DFT results

reaction Ni(CH3N(CH3)CH2C(CH3)O)(dmap)* → Ni(dmap)* + CH3N(CH3)CH2C(CH3)O* on Ni(111), dmap: 1-dimethylamino-2-propoxide by harmonic transition-state theory on r2SCAN+rVV10//rev-vdW-DF2 (remark: the same calculation in rev-vdW-DF2 missed its lab check on barriers; no saddle was found on the path) => log10 of the forward rate constant in s⁻¹ (200 °C) 8.3, log10 of the forward rate constant in s⁻¹ (300 °C) 9.4, log10 of the forward rate constant in s⁻¹ (400 °C) 10.2
breaking of the Ga-N bond in a cluster model of GaN, Ga(NH$_2$)$_2$(NH$_3$)-NHGa(NH$_2$)$_2$(NH$_3$), on reaction with HF in the aqueous phase, 3 further explicit waters, etchant at 1 mol/L, a path on which the metal first binds the new group by B3LYP-D4/C-PCM (remark: this method missed its lab check; the metal has fewer neighbors than in many solids, so may react far more easily than its film; the metal may hold too few waters; ωB97M-V's barriers on metals are below measured ones; forms with a further bridge, which can be much lower, were left out) => Gibbs energy rise at 25 °C (between the two points that set ωB97M-V's barrier) 73.6 kJ/mol
bare Rh(111) surface, C atom (in C2H5; bonded to 2 H and C, and to Rh of the surface; one of 2 alike) of the adsorbed product of the step ZnEt* → Zn* + Et* (earlier: ZnEt2 dissociates at its bond to Et), coverage 1.01 per nm² by r2SCAN ΔSCF on r2SCAN+rVV10 geometries (remark: its lab check passed, but had no case like this; the product may have lower forms) => core-level C 1s binding energy (from the Fermi level, calibrated to one measured line) 283.00 eV
Ni(CH$_2$CHCH$_2$)$_2$* → Ni(CH$_2$CHCH$_2$)(CH$_2$CHCH)* + H* step on Si-terminated NiSi$_2$(111) at a N(CH$_3$)$_2$ precoverage of 2.6 nm⁻², 1.15 nm² cell by harmonic transition-state theory on RPBE//rev-vdW-DF2 (remark: may be too fast, as any rise to the separated fragments isn't counted) => log10 of the reaction probability per collision from the gas (300 °C, if the layer doesn't block it) -18.1
single Mg atom adsorbed on Ru(10$\bar{1}$0) by transition-state theory on PBEsol (remark: the same calculation in r2SCAN+rVV10 missed its lab check on barriers) => rate per path of hopping in the easiest direction (25 °C) 4.5e+10 s⁻¹, rate per path of hopping in the easiest direction (100 °C) 1.1e+11 s⁻¹
amorphous SiO$_2$ with a surface F coverage of 4.1 nm⁻², etch step (*O)SiF3 + CF2(g) → SiF3-CF2-*O (CF2 inserting into the Si-O back bond; once the site has reacted with 2 HF), at a site with one Si that starts bonded to F at 1.56, F at 1.57, F at 1.57 and O at 1.60 Å, whose 1.60 Å bond breaks, 1.45 nm² cell by HSE06-D3(BJ)//r2SCAN+rVV10 with a ωB97M-V cluster correction (remark: not checked against measurements; one patch of a glass that a learned potential made; one site of one small amorphous model; the surface is metastable, as it has a lower form) => adsorption energy before reaction (negative if bound) -0.23 eV, reaction energy (from the separated reactants to the product) -0.16 eV
reaction Al(CH3CH(CH2)CH3)(acac)* → Al(CH3CH(CH2)CH3)* + acac* on Al/Cu-terminated θ-CuAl2(101), acac: acetylacetonate by harmonic transition-state theory on RPBE//rev-vdW-DF2 => log10 of the forward rate constant in s⁻¹ (200 °C) 3.9, log10 of the forward rate constant in s⁻¹ (300 °C) 5.8, log10 of the forward rate constant in s⁻¹ (400 °C) 7.1, log10 of the backward rate constant in s⁻¹ (300 °C, per site at unit coverages) 5.1
migration of H along a Σ3 [1$\bar{1}$0](112) symmetric tilt grain boundary in fcc-Ir by DFT (PBEsol) (remark: the same calculation in r2SCAN missed its lab check) => migration barrier of the interstitial H (along [1-10]) 0.07 eV, migration barrier of the interstitial H (along [11-1]) 0.89 eV
asymmetric 37° grain boundary (-3 1 5)/(7 -3 -8) in L10 TiAl by DFT (PBEsol) (remark: not checked against measurements; sensitive to the k-points) => grain boundary energy 1.3 J/m²
clean InN(0001) with a 2×2 In-adatom reconstruction, reaction Si2H6(g) → SiH3* + SiH3* (dissociative adsorption; SiH3 goes to the In adatom and SiH3 to the In rest atom) at an adatom and the nearest rest atom (bare In and bare In), 1.30 nm² cell by transition-state theory on RPBE//r2SCAN+rVV10 (remark: r2SCAN+rVV10 missed its lab check on barriers; a lower path may exist; its electronic state is in doubt) => log10 of the rate of crossing the barrier in s⁻¹ (from the gas at 1 Torr, per free site, 400 °C) -5.5, log10 of the rate of crossing the barrier in s⁻¹ (from the gas at 1 Torr, per free site, 550 °C) -4.0, log10 of the rate of crossing the barrier in s⁻¹ (from the gas at 1 Torr, per free site, 700 °C) -2.9
anatase TiO$_2$ supercell of 16 formula units with 1 La and 1 Sb substituting for Ti, lowest arrangement found, stress-free, space group P1, the ideal anatase cell's axes a ≤ b by r2SCAN+rVV10 (remark: this method missed its lab check; functionals give different space groups; the cell is polar, so this may be a frozen ferroelectric's response) => soft-mode frequency along a 263 cm-1, soft-mode frequency along b 253 cm-1, soft-mode frequency along c 372 cm-1, soft-mode share of the ionic permittivity along a 0.14, soft-mode share of the ionic permittivity along b 0.24, soft-mode share of the ionic permittivity along c 0.11
2H-MoTe$_2$, Fe substitutional on Mo (Fe$_{Mo}$) by r2SCAN+rVV10 => distance from the Fe atom to its nearest neighbour, Te (charge +1) 2.59 Å, displacement of the Fe atom from the lattice site (charge +1) 0.14 Å, distance from the Fe atom to its nearest neighbour, Te (charge 0) 2.60 Å, displacement of the Fe atom from the lattice site (charge 0) 0.14 Å